formula & system & functional & shortest bond from adsorbate I to surface Co [Å] \\
\hline
atomic I adsorbed on Co/Si-terminated CoSi(100) precovered with 1.9 (EtCp) per nm² & 1.56 nm² cell & rev-vdW-DF2 & 2.57 \\